Simulation summary

| Crystal | System | Method | Remark | Quadrupole coupling C_Q of ¹⁷O [MHz] | Field-gradient asymmetry η |
|---|---|---|---|---|---|
| a-InGaZnO4 | O atom (bonded to 1 In, 1 Ga and 1 Zn; to 1 In, 2 Ga and 1 Zn without the defect; 3.60 Å from the defect) at interstitial H (charge -1; as a hydroxyl; nearest metals Ga at 2.5 Å, In at 2.7 Å, In at 2.9 Å, In at 2.9 Å and Zn at 3.0 Å) | r2SCAN | such values missed their lab check; a learned potential made the glass; it may ionize in a larger cell; metals trap two of the electrons, and in HSE06 such forms are almost never as stable as charge +1; includes a lasting rearrangement of the glass | 4.14 | 0.67 |